At the r2SCAN level, Sr2Ag9Zn6 (P6/mmm) shows a principal EFG component V_zz at the Sr site of 4.54 ×10²¹ V/m², an EFG asymmetry parameter η at the Sr site of 0.00, a Sr quadrupolar coupling constant C_Q (absolute value) of 33.5 MHz and a highest NQR transition frequency for Sr of 5.58 MHz.